Formula; Symmetry; Case; Theory; Remark; Result
NaLi2Se3S6; Imm2, no. 44; -; r2SCAN meta-GGA; doubtful: the cell and its end members may not have kept one structure; E_mix (ref. NaLi2Se9 and NaLi2S9, both Imm2) 5.011 meV atom⁻¹
MnRe3Ga4Si4; I4mm, no. 107; uniaxially strained by +1.5% along [110]; r2SCAN meta-GGA; -; frequency of the lowest Γ-point optical mode (negative values denote imaginary frequencies) 104.2 cm-1
γ-InSe; R3m, no. 160; strained +1.5% in shear between [1-100] and [0001]; PET-OMAD-S+D3(BJ) (machine-learned potential); -; frequency of the lowest Γ-point optical mode (negative values denote imaginary frequencies) 41.00 cm-1
Ni3Ag2AuIn6; R-3; -; BEEF-vdW; -; ΔHf -0.04 eV/atom
BaPtAs; P-6m2, no. 187; -; GGA-PBEsol; -; frequency of the lowest Γ-point optical mode (negative values denote imaginary frequencies) 71.44 cm-1
La2MnO4; I4/mmm, no. 139; -; r2SCAN meta-GGA; not the ground state; magnetic moment per atom 0.65 Bohr magnetons per atom
hexagonal Sc3In; -; -; GGA-PBEsol; -; frequency of the lowest Γ-point optical mode (negative values denote imaginary frequencies) 87.15 cm-1
ordered Zn0.25Cd0.75O; Pmmm, no. 47; -; MACE-MPA-0 (machine-learned potential); -; frequency of the lowest Γ-point optical mode (negative values denote imaginary frequencies) -106.1 cm-1
Ca3NAs; P63/mmc, no. 194; -; r2SCAN meta-GGA; -; frequency of the lowest Γ-point optical mode (negative values denote imaginary frequencies) 24.18 cm-1
Rb3AuSeS; R3c; on the lattice of K3AuSeS; r2SCAN meta-GGA; -; "⟨dNN⟩ 2.792 angstrom; mean bond length between the Rb site and its 6 nearest neighbours 3.352 angstrom"
RhPtAs; F-43m, no. 216; -; GGA-PBEsol; -; volume 15.9 Å^3/atom
Y2PdAg; P4/mmm, no. 123; +2% biaxial strain parallel to (110); optB88-vdW; -; calculated bandgap energy 0.00 eV